When an As dangling bond (backed by two Ga and one As) with added F near the interface of Al2O3 on As-terminated GaAs(001) (GaAs side of interface 2 with Al2O3 (lower GaAs(001) face, As-terminated), distance 1.2 Å) is calculated with HISS (remark: one site in one model; shallow levels aren't counted; a lower structure may be missing; the passivant doesn't stay bonded at the defect; the defect moves or rebonds away from this site; its depth differs with its charge), the most stable defect charge state with the Fermi energy at the valence-band maximum of GaAs is 0.00 e and the stable charge state at the CBM of GaAs is -2 e.
When an interface-adjacent H interstitial in the HfO2/GaAs(110) heterostructure (6.2 Å into the GaAs from interface 2, the lower (110) face of GaAs against HfO2, bonded to 1 As + 1 Ga at charge +1, bonded to 1 Ga at charge -1) is calculated with HISS (remark: one site in one model; shallow levels aren't counted; its depth differs with its charge), the most stable defect charge state with the Fermi energy at the valence-band maximum of GaAs is 1 e and the stable charge state at the CBM of GaAs is -1 e.
We ran HSE06 on a P vacancy near the interface of pseudomorphic In0.5Ga0.5P on GaAs(001) (3.5 Å into the In0.5Ga0.5P from interface 1, at a site bonded to 2 Ga + 2 In) (remark: one site in one model; shallow levels aren't counted) and found that its most stable defect charge state with the Fermi energy at the valence-band maximum of GaAs is 1 e and its stable charge state at the CBM of GaAs is -1 e.